Simulation summary

Calculations on the product-side complex in the gas-phase protolytic ligand exchange Ni(CH$_2$CHCH$_2$)$_2$ + PH$_3$ → Ni(CH$_2$CHCH$_2$)(PH$_2$) + CH$_3$CHCH$_2$ (multiplicity: singlet) with ωB97X-D3(BJ) yield a H-C bond distance (bond that forms during the reaction) of 1.10 Å and a Mayer bond index of the H-C bond that the reaction creates of 0.96.